First-principles data

Ru (space group P63/mmc), randomly placed Rh atoms on Ru sites, 6.2 per 100 lattice sites
functional: r2SCAN on PBEsol geometries
approximate Ru share of the projected DOS at the Fermi level: 94 %
approximate Rh share of the projected DOS at the Fermi level: 6 %

Al (space group Fm-3m), randomly placed W atoms on Al sites, 2.9 per 100 lattice sites
functional: r2SCAN on PBEsol geometries
approximate Al share of the projected DOS at the Fermi level: 75 %
approximate W share of the projected DOS at the Fermi level: 26 %

amorphous Ru45W30N25, melt-quenched
functional: r2SCAN on PBEsol geometries
remark: a learned potential made the glass
approximate Ru contribution to the projected density of states at the Fermi level: 67 %
approximate W contribution to the projected density of states at the Fermi level: 28 %
approximate N contribution to the projected density of states at the Fermi level: 4 %

W (tungsten) (space group Im-3m, cubic), random distribution of Pd on the W sublattice, c = 3.0/100 per lattice site
functional: r2SCAN on PBEsol geometries
approximate W share of the projected DOS at the Fermi level: 95 %
approximate Pd share of the projected DOS at the Fermi level: 5 %